DFT results

1. interstitial-type Na defect near the boundary of a SiO2 layer on Si3N4, 4.4 Å from interface 2 in a-Si3N4, bonded to 4 N for q = +1 and to 4 N for q = -1: r2SCAN (remark: one site in one model; a metastable level in HSE06; the same calculation in HSE06 missed its lab check) E(+1/0) − E_V, with E_V of amorphous Si3N4 2.14 eV, E(0/-1) − E_V, with E_V of amorphous Si3N4 0.99 eV